Calculated properties

[r²SCAN] calcium copper oxide CaCu₂O₄ (space group I4₁/a) (remark: without LO-TO splitting): highest optical phonon frequency at Γ = 688 cm⁻¹
[r²SCAN] B₃Ga₂Li₂O₉Rb (space group P2/c) (remark: without LO-TO splitting): highest optical phonon frequency at Γ = 1404 cm⁻¹